Computed values

amorphous indium gallium zinc oxide with an atomic ratio of In:Ga:Zn = 1:1:4, mean spectrum of 48 random O atoms, defect-free, 1 eV broadening, energy axis calibrated against the measured ZnO peak / r2SCAN with a full core hole (remark: such values missed their lab check; a learned potential made the glass) / onset of the O K-edge absorption (where the cross-section reaches 0.25 Mb): 532.03 eV / centroid of the O K-edge absorption (over 528 to 548 eV): 538.57 eV / peak energy of the O K-edge absorption (the only peak): 534.7 eV
amorphous indium gallium zinc oxide with an atomic ratio of In:Ga:Zn = 2:1:1, O atom (neighbours Ga at 1.95 Å (which has 5 O), Zn at 2.01 Å (4 O), In at 2.14 Å (6 O), Zn at 2.17 Å (6 O)), defect-free quenched configuration #8, spectral broadening 1 eV, measured ZnO peak used as the energy calibration standard / r2SCAN with a full core hole (remark: such values missed their lab check; a learned potential made the glass) / onset of the O K-edge absorption (where the cross-section reaches 0.25 Mb): 532.15 eV / centroid of the O K-edge absorption (over 528 to 548 eV): 538.12 eV / peak energy of the O K-edge absorption (1st of 3 peaks): 534.9 eV / peak energy of the O K-edge absorption (2nd of 3 peaks): 538.7 eV / peak energy of the O K-edge absorption (3rd of 3 peaks): 545.3 eV